The reaction O-H* + Mo(NMe2)4 → O-Mo(NMe2)3* + HNMe2 (with further changes of bonds; Mo(NMe2)4 = tetrakis(dimethylamido)molybdenum) on amorphous Ta2O5 with 4.7 OH per nm² (1.27 nm² cell) was studied in r²SCAN+rVV10 (remark: one patch of a glass that a learned potential made; other bonds change too; the slab has a lower form), where its length of the Mo-O bond created by the reaction, measured in the product equals 1.93 Å.
Within PBEsol on rescaled r²SCAN geometries (VASP), As on Ga's site at the coherent twin boundary on (111) in GaP in F-43m (a rotation twin, charge 0, relative to its site in the bulk) (remark: not checked against measurements) is found to have a site energy E$_{site}$ in hexagonal (ABA) stacking at a distance of 1.2 Å from the central plane of the fault in the anion-face direction of -0.051 eV and a relative energy of the site with local cubic stacking 2.0 Å from the fault midplane on the cation-face side of -0.137 eV.
the electron-induced dipolar dissociation of gaseous Ru(PF$_3$)$_4$ into Ru(PF$_3$)$_3$⁺ and PF$_3$⁻ was studied in r²SCAN-D4//ωB97X-D3(BJ) (remark: not checked against measurements), where its reaction threshold energy from thermochemistry at 0 K equals 9.48 eV.
Within r²SCAN-D4/SMD//B3LYP-D4, the aqueous cleavage of the Ge-Si bond of Ge(SiH3)2F-SiH3 (a cluster model of SiGe) by F⁻ (3 further explicit waters, etchant at 1 mol/L, direct path with no adduct) (remark: this method missed its lab check; the change with temperature is unreliable; ωB97M-V's barriers for Ge and SiGe are far above those from measured etch rates) is found to have a log10 of the per-bond transition state theory rate in s⁻¹ at 80 °C in 1 M etchant of -8.8.
The reaction C4H11OSi* + H2O → SiMe3(OMe) + OH* at a full inhibitor layer of methoxytrimethylsilane (bound by SiMe3(OMe) → SiC4H11O* + ½ H2; 2.5 per nm²) on bare Ru(0001) surface (1.57 nm² slab cell, gas phase at 10 Pa) was studied in transition-state theory on rev-vdW-DF2//r²SCAN+rVV10 (remark: r2SCAN+rVV10 missed its lab check on layers' densities and losses; includes a rearrangement of the surface; some of the layer's molecules broke further as it was packed; the loss may only thin the layer), where its log10 of the net rate per site in s⁻¹ at 150 °C, for this reaction in the absence of competing ones equals -3.4, its log10 of the net rate per site in s⁻¹ at 250 °C, for this reaction in the absence of competing ones equals -2.4, its log10 of the net rate per site in s⁻¹ at 350 °C, for this reaction in the absence of competing ones equals -1.6 and its log10 of the net rate per site in s⁻¹ at 450 °C, for this reaction in the absence of competing ones equals -1.1.
An O atom (neighbours Ga at 1.80 Å (which has 4 O), Ga at 1.83 Å (4 O), Ga at 2.01 Å (5 O); 2.87 Å from the defect) at an O vacancy holding two H (charge 0; as two H on metals; the missing O was bonded to 2 Ga and 1 Zn; nearest metals Ga at 1.9 Å, Ga at 2.0 Å, Zn at 2.2 Å, Ga at 3.1 Å and Ga at 3.2 Å) in amorphous In-Ga-Zn oxide (In:Ga:Zn = 1:3:2) was studied in LAK ΔSCF on r²SCAN geometries (remark: not checked against measurements; a learned potential made the glass), where its O 1s XPS binding energy shift vs. the mean over O atoms in the defect-free film equals -0.29 eV.
The vacancy-F pair ($\mathrm{Va_{Si}}$–$\mathrm{F_{i}}$) in 4H-silicon carbide (4H polytype, charge -1, spin 1, on the hexagonal site of Si, about Cs symmetry, nucleus: C with 3 Si at 1.81 to 1.83 Å, with the most spin, mean of 3 alike) was studied in PBEsol on HSE06 geometries, where its ¹³C Fermi contact term a equals 43.9 MHz, its dipolar ¹³C hyperfine coupling constant T (A∥ = a$_{iso}$ + 2T) equals 21.3 MHz and its integrated spin magnetization in the atom's Voronoi volume equals 0.472 electrons.
monoclinic (P21/c) ZrO2 with Si on 12.5% of the cation sites, with the dopants filling adjacent cation planes in turn, normal to the polar phase's c axis (stress-free, Zr28Si4O64 cell) was studied in r²SCAN+rVV10 (remark: the monoclinic phase is strongly distorted), where its ⟨Z*⟩ of Si equals 4.29 e, its ⟨Z*⟩ of Zr equals 5.22 e and its ⟨Z*⟩ of O equals -2.55 e.
B incorporated on the N sublattice ($\mathrm{B_{N}}$) in alpha-silicon nitride in No. 159 (2a site, CN = 3 (Si), d$_{avg}$ = 1.73 Å) was studied in DD-RSH-CAM, where its (+/0) level relative to the valence band maximum equals 1.16 eV, its donor ionization energy (+/0) equals 6.09 eV, its acceptor ionization energy (0/-) equals 4.67 eV, its (0/-) level's depth below the conduction band minimum equals 2.58 eV, its (-/2-) level relative to the valence band maximum equals 5.60 eV and its (-/2-) level's depth below the conduction band minimum equals 1.65 eV.
Within scalar-relativistic CCSD(T), an isolated pair of neutral Cl and La atoms (lowest electronic state found, head-on collision, by centre-of-mass energy) (remark: not checked against measurements) is found to have a minimum internuclear distance at a collision energy of 1 eV of 1.866 Å, a minimum internuclear distance at a collision energy of 3 eV of 1.803 Å, a minimum internuclear distance at a collision energy of 10 eV of 1.653 Å, a minimum internuclear distance at a collision energy of 30 eV of 1.436 Å, a minimum internuclear distance at a collision energy of 100 eV of 1.142 Å and a minimum internuclear distance at a collision energy of 300 eV of 0.854 Å.
C incorporated on the Hf sublattice ($\mathrm{C_{Hf}}$) in m-hafnium oxide (1E20 defects/cm3 of charge -4, C shifted off its lattice site (interstitial-like, adjacent vacancy), no phonon scattering by carriers, direction-averaged) was studied in PBEsol (partly with r²SCAN force constants) + T-matrix and Boltzmann transport (remark: the same calculation in r2SCAN missed its lab check on dopants that give free carriers; the defect's scattering is probably a little low; the host's anharmonic force constants fit less well than usual), where its lattice thermal conductivity κ$_L$ at 300 K for a boundary mean free path of 20 nm equals 3.94 W/m-K, its lattice thermal conductivity κ$_L$ at 300 K for a boundary mean free path of 100 nm equals 5.45 W/m-K and its lattice thermal conductivity κ$_L$ at 300 K for a boundary mean free path of 1000 nm equals 7.30 W/m-K.
Within r²SCAN+rVV10, AsH$_3$ adsorbed on F-terminated Si(100)-(2×1) with one F per dimer atom (intact molecule, surface coverage 0.85 nm^-2) is found to have an E$_{def}$,surf of 0.05 eV, an energy cost of distorting the adsorbate from its free geometry to its adsorbed geometry of 0.01 eV, an interaction energy of the deformed adsorbate and surface of -0.34 eV, a non-local dispersion part of the adsorption energy of -0.18 eV, a ΔZPVE upon adsorption of 0.06 eV and a harmonic wavenumber of the highest-frequency adsorbate mode of 2239 cm^-1.